Computed values

When C10H14NO5P [P21] is calculated with r2SCAN + SOC, the valence-band spin splitting is 0.00 meV and the spin-orbit-induced spin splitting in the conduction band is 0.00 meV. We ran r2SCAN+rVV10 on C16H11ClN2O4 [P-1] and found that its hole effective mass at 8° from the b axis is 4.0 mₑ and its hole effective mass at 10° from [101] is 16 mₑ. We ran r²SCAN on O14Te2Tl2U3 [P-1] and found that its DOS effective mass md* of the conduction band is 23 mₑ, its effective conduction band density of states (300 K) is 2.7e+21 cm^-3, its energy of the next conduction band above the lowest one is 0.00 eV, its effective mass of a hole (m*h) is 9.0 mₑ, its m*_DOS,h is 8.5 mₑ and its NV (300 K) is 6.2e+20 cm^-3. When Rh2HfGa [Fm-3m] is calculated with r²SCAN, the imaginary part of the dielectric constant due to interband transitions at 3 eV is 15 and the imaginary part of the dielectric constant due to interband transitions at 5 eV is 14. We ran r2SCAN+rVV10 on La7S5Sb [Cmcm] and found that its DOS at EF is 0.60 per eV per atom. We ran r²SCAN on Al3Ba2In4Mg [P-4m2] and found that its barium 5p occupation number per atom is 6.0, its Ba 5p-band center vs. EF (occupied states) is -13.86 eV, its indium 5s occupation number per atom is 1.2, its In 5s-band center vs. EF (occupied states) is -5.78 eV, its indium 5p occupation number per atom is 2.6 and its In 5p-band center vs. EF (occupied states) is -2.49 eV. When EuRhSi3 [I4mm] is calculated with r²SCAN, the ⟨V_Bader⟩(Eu) is 17.8 Å^3, the ⟨V_Bader⟩(Rh) is 21.3 Å^3 and the ⟨V_Bader⟩(Si) is 16.0 Å^3. We ran HSE on Cu2I4Te [I4/m] and found that its computed bandgap energy is 2.0 eV. When As4Co6Y [P-6m2] is calculated with r²SCAN, the mean Bader charge on yttrium atoms is 1.71 e, the mean Bader charge on cobalt atoms is 0.11 e and the mean Bader charge on arsenic atoms is -0.59 e. We ran r²SCAN on Li3MnS8U3 [R-3m] and found that its N(EF) including spin-orbit coupling is 0.29 per eV per atom. We ran r²SCAN on AgAu4Zn7 [P-1] and found that its average volume per atom is 16 A^3/atom. We ran r²SCAN on Tb2O(SeO3)2 [P42/ncm] and found that its minimum Se–O interatomic distance is 1.71 angstrom and its minimum Tb–O interatomic distance is 2.25 angstrom. When AlCs2F6Tl [Fm-3m] is calculated with r²SCAN, the E(VB) − E(VB−1) is 0.99 eV. We ran r2SCAN+U+rVV10 on Cl6NaRb2Ti [Immm] and found that its minimum Ti–Cl interatomic distance is 2.42 angstrom, its minimum Na–Cl interatomic distance is 2.67 angstrom and its minimum Rb–Cl interatomic distance is 3.58 angstrom. When Sc2IrSn [P4/mmm] is calculated with r²SCAN, the computed bandgap energy is 0.0 eV. When AsSn2Te3Y6 [C2/m] is calculated with r2SCAN+rVV10, the EFG Vzz (Sn) is 1.07 ×10²¹ V/m², the quadrupole asymmetry parameter for tin is 0.08, the EFG Vzz (As) is -2.02 ×10²¹ V/m², the quadrupole asymmetry parameter for arsenic is 0.32, the As NQCC (absolute value) is 15.2 MHz and the highest nuclear quadrupole resonance frequency of arsenic is 7.71 MHz. When C6H10O [P212121] is calculated with r2SCAN+rVV10, the dE_g/dP is -0.8 meV/GPa, the computed change in band gap per unit volumetric strain is 0.01 eV, the computed V(∂Eg^dir/∂V) is -0.07 eV and the bulk modulus under hydrostatic loading is 11.2 GPa. We ran r²SCAN on AgAu6Zn6 [P6/mmm] and found that its N(EF) including spin-orbit coupling is 0.27 per eV per atom. When CaCs2I6Mn [P-3m1] is calculated with r2SCAN+U+rVV10, the Mn spin moment magnitude (with SOC) is 4.63 μB. When Ca2Au3GaAl4 [P-4m2] is calculated with r²SCAN, the ⟨V_Bader⟩(Ca) is 14.3 Å^3, the ⟨V_Bader⟩(Au) is 35.7 Å^3, the ⟨V_Bader⟩(Ga) is 24.0 Å^3 and the ⟨V_Bader⟩(Al) is 10.1 Å^3. We ran r²SCAN on Ni6Se2Sn [I4mm] and found that its PDOS(EF) of nickel 3d orbitals per eV per atom of Ni is 0.56, its PDOS(EF) of tin 5s orbitals per eV per atom of Sn is 0.017, its PDOS(EF) of tin 5p orbitals per eV per atom of Sn is 0.21 and its PDOS(EF) of selenium 4p orbitals per eV per atom of Se is 0.34. When AgPt6Ta [P4/mmm] is calculated with r²SCAN, the ⟨V_Bader⟩(Ta) is 11.4 Å^3, the ⟨V_Bader⟩(Pt) is 16.6 Å^3 and the ⟨V_Bader⟩(Ag) is 13.9 Å^3. When Cs3NpPu3Te8 [R-3m] is calculated with r2SCAN+rVV10, the depth of the opposite-spin VBM below the overall VBM is 0.50 eV and the spin splitting between the conduction band edges is 1.26 eV. When ZrNi4Cu [F-43m] is calculated with r²SCAN, the plasma energy ħω_p is 3.81 eV, the RMS Fermi velocity is 3.44 ×10⁵ m/s and the λ × ρ0 is 11.9 ×10⁻¹⁶ Ω m².